Simulation summary

According to r²SCAN, tetragonal NaPuF4 (P4/mmm, no. 123) has a density of 6.60 g/cm³.

According to r²SCAN, BiCuF5 (C2/c) has a density of 5.64 g/cm³.

At the r²SCAN level, tetragonal Sr2CaPd4Sn3 (P-4m2, no. 115) shows a density of 6.88 g/cm³.

According to r²SCAN, Hf2CuAu3 (P4mm) (remark: elastically unstable) has a density of 15.9 g/cm³.

At the r²SCAN level, orthorhombic SrAg2Zn5 (Immm, no. 71) shows a density of 6.81 g/cm³.

According to r²SCAN, In6Ga2Sn (C2/m) (remark: elastically unstable) has a density of 6.93 g/cm³.

According to r²SCAN, hexagonal In5Sb (P-62m, no. 189) has a density of 7.17 g/cm³.

According to r2SCAN+rVV10, cubic (NH4)2B12H12 (Fm-3, no. 202) has a density of 0.95 g/cm³.

According to r²SCAN, Rh2TiAl (Fm-3m) (remark: elastically unstable) has a density of 8.31 g/cm³.

According to r2SCAN+rVV10, hexagonal Ba3AgN (P6_3/mmc, no. 194) (remark: elastically unstable) has a density of 5.30 g/cm³.

According to r²SCAN, PuCo2Si2 (I4/mmm) has a density of 9.47 g/cm³.

According to r²SCAN, tetragonal Ba3Ti2S7 (I4/mmm, no. 139) has a density of 4.17 g/cm³.

According to r²SCAN, Zn13Ga3 (Amm2) (remark: elastically unstable) has a density of 6.39 g/cm³.

According to r²SCAN, ScCo2 (Fd-3m) (remark: elastically unstable) has a density of 6.60 g/cm³.

At the r²SCAN level, Zn3SnF8 (Cm) (remark: elastically unstable) shows a density of 4.16 g/cm³.

At the r2SCAN+U+rVV10 level, hexagonal TiH2Cl3 (P6_3/mmc, no. 194) shows a density of 2.10 g/cm³.

According to r²SCAN, rhombohedral MgPt4CuAl2 (R-3m, no. 166) (remark: elastically unstable) has a density of 13.4 g/cm³.

According to r²SCAN, monoclinic Ba2YNbO6 (C2/m, no. 12) has a density of 6.08 g/cm³. Experiment gives Ba2YNbO6 (Fm-3m) a density of 6.11 g/cm³.

At the r²SCAN level, monoclinic Mg7Cu2Ga2 (C2/m, no. 12) shows a density of 3.54 g/cm³.

At the r2SCAN+rVV10 level, monoclinic Rb2ThCl8 (C2/m, no. 12) shows a density of 3.10 g/cm³.

At the r²SCAN level, U5Re3C8 (P4/mbm) shows a density of 14.3 g/cm³.

At the r²SCAN level, orthorhombic La12MgSi5 (Immm, no. 71) shows a density of 5.42 g/cm³.

At the r²SCAN level, tetragonal Sr2Pd3AuSb4 (P-4m2, no. 115) shows a density of 8.17 g/cm³.

According to r²SCAN, BaSr6Ca6 (P6/mmm) has a density of 2.16 g/cm³.